With r2SCAN meta-GGA, we obtain for NbW6Mo3 in P21/m, #11 a plasma frequency of 6.71 eV, an rms electron group velocity at EF of 8.34 ×10⁵ m/s, a product of electrical resistivity ρ and carrier mean free path λ of 9.56 ×10⁻¹⁶ Ω m², an ωp,min of 6.56 eV, a largest principal value of ωp of 6.84 eV and a ρ × λ (best axis) of 9.41 ×10⁻¹⁶ Ω m².
With r2SCAN meta-GGA, we obtain for FeIr6Ga5 in Immm, #71 a plasma frequency of 3.47 eV, an rms electron group velocity at EF of 4.06 ×10⁵ m/s, a product of electrical resistivity ρ and carrier mean free path λ of 24.9 ×10⁻¹⁶ Ω m², an ωp,min of 3.28 eV, a largest principal value of ωp of 3.69 eV and a ρ × λ (best axis) of 22.0 ×10⁻¹⁶ Ω m².